First-principles data

| formula | symmetry | system | theory | work function [eV] |
|---|---|---|---|---|
| IrAuSn4 | - | (101)-oriented film, film thickness ~11 Å, {111}-oriented with respect to the parent cubic axes, Pb in place of the outermost Sn | rMS-RPBEl | 3.60 |
| (10-10) Mg6Pt2Ag surface | #164 | film 11.9 angstroms in thickness | DFT (r2SCAN) | 3.75 |
| Mg3RhCu2 | - | (110)-oriented film, ≈9 Å thick, Mg → Ag substitution at the outermost Mg sites | hybrid DFT (HSE06) | 4.49 |
| (0001) Pt3Te8 surface | #148 | film 3.6 angstroms in thickness | rVV10 | 4.08 |